interstitial O solute at the [001] Σ5 (310) symmetric tilt grain boundary in L1₂-structured Al3Sc, areal solute density 1/1.06 nm⁻²
functional: r2SCAN meta-GGA
remark: not checked against measurements
lowest segregation energy relative to an interstitial site in bulk Al3Sc (negative = favored): -0.92 eV